DFT results

According to PBEsol+DMFT, a neutral Ba vacancy in tetragonal BaCoSi (P4/nmm) (24-atom cell) has a largest paramagnetic-state d-shell local moment at long times of 0.092 Bohr magnetons and a largest unscreened (instantaneous) d-shell local moment of 1.353 Bohr magnetons. At the PBEsol+DMFT level, hexagonal Mo$_3$Ni$_2$O$_8$ (P6$_3$mc) (remark: doubtful: a label or description may not fit the structure that was computed) shows a largest paramagnetic-state d-shell local moment at long times of 1.872 Bohr magnetons and a largest unscreened (instantaneous) d-shell local moment of 1.921 Bohr magnetons. According to PBEsol+DMFT, a Sb atom occupying a Te lattice site (next to 3 Ti) in trigonal MnTe$_4$Ti (P$\bar{3}$m1) (1 in 16) has a largest paramagnetic-state d-shell local moment at long times of 3.150 Bohr magnetons and a largest unscreened (instantaneous) d-shell local moment of 3.372 Bohr magnetons. According to PBEsol+DMFT, the (100) surface of tetragonal Ga$_5$Mn$_2$Ti (I4/mmm) (3.8 Å film) has a largest paramagnetic-state d-shell local moment at long times of 3.346 Bohr magnetons and a largest unscreened (instantaneous) d-shell local moment of 3.533 Bohr magnetons. At the PBEsol+DMFT level, monoclinic Co$_3$Mo$_2$Rh$_3$ (Pm) shows a largest paramagnetic-state d-shell local moment at long times of 0.362 Bohr magnetons, a largest unscreened (instantaneous) d-shell local moment of 1.783 Bohr magnetons and a quasi-particle mass in units of the bare band mass of 1.480. According to PBEsol+DMFT, monoclinic Cu$_2$Li$_3$O$_4$ (C2/m) has a largest paramagnetic-state d-shell local moment at long times of 0.397 Bohr magnetons, a largest unscreened (instantaneous) d-shell local moment of 0.871 Bohr magnetons and a quasi-particle mass in units of the bare band mass of 2.124. According to PBEsol+DMFT, monoclinic manganese disulphide (Pm) has a largest paramagnetic-state d-shell local moment at long times of 2.704 Bohr magnetons and a largest unscreened (instantaneous) d-shell local moment of 3.033 Bohr magnetons. According to PBEsol+DMFT, a vanadium atom occupying a Si lattice site in cubic monocalcium silicate perovskite (Pm$\bar{3}$m) (1 in 8) has a largest paramagnetic-state d-shell local moment at long times of 0.997 Bohr magnetons and a largest unscreened (instantaneous) d-shell local moment of 1.555 Bohr magnetons. At the PBEsol+DMFT level, triclinic HfN$_6$V$_2$Zr$_3$ (P$\bar{1}$) shows a largest paramagnetic-state d-shell local moment at long times of 1.369 Bohr magnetons and a largest unscreened (instantaneous) d-shell local moment of 2.148 Bohr magnetons. According to PBEsol+DMFT, a neutral Rh-on-Zn antisite defect in cubic RhSnZn (F$\bar{4}$3m) (24-atom cell) has a largest paramagnetic-state d-shell local moment at long times of 0.118 Bohr magnetons and a largest unscreened (instantaneous) d-shell local moment of 1.234 Bohr magnetons. According to PBEsol+DMFT, hexagonal rubidium nickel tribromide (P6$_3$/mmc) (remark: not the ground state) has a largest paramagnetic-state d-shell local moment at long times of 1.874 Bohr magnetons and a largest unscreened (instantaneous) d-shell local moment of 1.908 Bohr magnetons. At the PBEsol+DMFT level, hexagonal AlAuTi (P6$_3$/mmc) shows a largest paramagnetic-state d-shell local moment at long times of 0.445 Bohr magnetons, a largest unscreened (instantaneous) d-shell local moment of 1.711 Bohr magnetons and a quasi-particle mass in units of the bare band mass of 1.347. According to PBEsol+DMFT, VWO5 (C2/c) has a largest paramagnetic-state d-shell local moment at long times of 0.269 Bohr magnetons, a largest unscreened (instantaneous) d-shell local moment of 1.525 Bohr magnetons and a quasi-particle mass in units of the bare band mass of 1.190. At the PBEsol+DMFT level, the (100) surface of tetragonal Ni$_2$P$_2$Tb (I4/mmm) (7.7 Å film) shows a largest paramagnetic-state d-shell local moment at long times of 0.054 Bohr magnetons, a largest unscreened (instantaneous) d-shell local moment of 0.974 Bohr magnetons and a quasi-particle mass in units of the bare band mass of 1.144. According to PBEsol+DMFT, Au substituting for Pd in SrPdF5 (C2/c) (25% Au) has a largest paramagnetic-state d-shell local moment at long times of 0.910 Bohr magnetons and a largest unscreened (instantaneous) d-shell local moment of 1.161 Bohr magnetons. According to PBEsol+DMFT, Ca substituting for Sr in Sr2FeAuO6 (R-3) (1 in 6) (remark: not the ground state) has a largest paramagnetic-state d-shell local moment at long times of 4.416 Bohr magnetons and a largest unscreened (instantaneous) d-shell local moment of 4.484 Bohr magnetons. At the PBEsol+DMFT level, Zn(As) in Y₆MnAs₂ (P31m) (1 in 6) shows a largest paramagnetic-state d-shell local moment at long times of 0.938 Bohr magnetons and a largest unscreened (instantaneous) d-shell local moment of 2.418 Bohr magnetons. According to PBEsol+DMFT, rhombohedral AlCo$_2$Cu$_2$ (R$\bar{3}$m) has a largest paramagnetic-state d-shell local moment at long times of 0.375 Bohr magnetons and a largest unscreened (instantaneous) d-shell local moment of 1.457 Bohr magnetons. According to PBEsol+DMFT, elpasolite F$_6$FeK$_2$Na has a largest paramagnetic-state d-shell local moment at long times of 4.799 Bohr magnetons and a largest unscreened (instantaneous) d-shell local moment of 4.818 Bohr magnetons. According to PBEsol+DMFT, Bi substituting for Sn in Ba3MnSn2O9 (P-3m1) (1 in 4) has a largest paramagnetic-state d-shell local moment at long times of 3.275 Bohr magnetons and a largest unscreened (instantaneous) d-shell local moment of 3.462 Bohr magnetons. According to PBEsol+DMFT, tetragonal CaFe$_2$PSi (I4mm) has a largest paramagnetic-state d-shell local moment at long times of 0.314 Bohr magnetons, a largest unscreened (instantaneous) d-shell local moment of 1.682 Bohr magnetons and a quasi-particle mass in units of the bare band mass of 1.420. According to PBEsol+DMFT, hexagonal CCrMo$_2$N$_2$ (P$\bar{6}$m2) has a largest paramagnetic-state d-shell local moment at long times of 0.885 Bohr magnetons and a largest unscreened (instantaneous) d-shell local moment of 2.113 Bohr magnetons. At the PBEsol+DMFT level, a W atom occupying a Mn lattice site (next to 4 Co and 4 Mn) in cubic AlCoMn$_2$ (F$\bar{4}$3m) (1 in 16) shows a largest paramagnetic-state d-shell local moment at long times of 3.241 Bohr magnetons and a largest unscreened (instantaneous) d-shell local moment of 3.479 Bohr magnetons. At the PBEsol+DMFT level, TaTiMoAl8Ni (P3m1) shows a largest paramagnetic-state d-shell local moment at long times of 0.137 Bohr magnetons, a largest unscreened (instantaneous) d-shell local moment of 1.795 Bohr magnetons and a quasi-particle mass in units of the bare band mass of 1.093.